{"compound": "ordered In₀.₂₅Al₀.₇₅As", "space_group": "P4̄3m", "system": "Al-site Sn, ordered phase of the alloy", "method": "HSE06 hybrid DFT", "closest tin–arsenic distance, charge state +1 [Å]": 2.60, "distance of the Sn atom from the lattice site, charge +1 [Å]": 0.00, "closest tin–arsenic distance, charge state 0 [Å]": 2.68, "distance of the Sn atom from the lattice site, charge 0 [Å]": 0.05, "closest tin–arsenic distance, charge state -1 [Å]": 2.63, "distance of the Sn atom from the lattice site, charge -1 [Å]": 1.30}